Calculated properties

- Ba2La2Se5 [Cmce]: r²SCAN+rVV10 bulk modulus B 52 GPa
- Mn4Se2S3 [C2/m, monoclinic]: r²SCAN 11 component of the elastic stiffness tensor in Voigt notation 100 GPa, 12 component of the elastic stiffness tensor in Voigt notation 42.6 GPa, 13 component of the elastic stiffness tensor in Voigt notation 32.5 GPa, 22 component of the elastic stiffness tensor in Voigt notation 121 GPa, 23 component of the elastic stiffness tensor in Voigt notation 39.6 GPa, 33 component of the elastic stiffness tensor in Voigt notation 96.3 GPa